Computed values

Calculations on Mn cluster with 6 atoms on Ti(0001) (lowest form found, unreacted with the surface) with RPBE (remark: the same calculation in r2SCAN+rVV10 missed its lab check; rests on an intact structure that is metastable against reacting with the surface; the slab's magnetism may be an artefact; a cluster changed between flat and heaped in this method; its magnetic state differs between methods) yield a dissociation energy into adsorbed 4-atom and 2-atom clusters of 0.31 eV and a dissociation energy into adsorbed 3-atom and 3-atom clusters of 0.14 eV.
With HSE06+D3(BJ)//r2SCAN+rVV10, we obtain for a 6-atom Re cluster on the β-Si3N4(10-10) surface with NH2 and NH groups at 4.5 and 4.5 per nm², respectively (lowest form found, unreacted with the surface) (remark: the same calculation in r2SCAN+rVV10 missed its lab check; may include a change of the surface itself; rests on an intact structure that is metastable against reacting with the surface) a dissociation energy into adsorbed 4-atom and 2-atom clusters of 7.02 eV.